An O atom (bonded to 2 Ga and 1 Zn; 3.13 Å from the defect) at an O vacancy (charge +2; the missing O was bonded to 1 In, 1 Ga and 2 Zn; nearest metals Zn at 2.1 Å, In at 2.2 Å, Zn at 2.3 Å, Ga at 2.6 Å and Ga at 3.6 Å) in amorphous InGaZnO4 generated with a cooling rate of 3 K/ps was studied in r2SCAN (remark: not checked against measurements; a learned potential made the glass; includes a lasting rearrangement of the glass; without the cell's charged background, about 0.2 eV higher per unit of positive charge; with the core hole its sign may differ), where its initial-state contribution to the O 1s binding energy shift from the average over O atoms in the defect-free film equals 0.54 eV and its change in the atom's initial-state O 1s binding energy on introducing the defect equals 0.31 eV.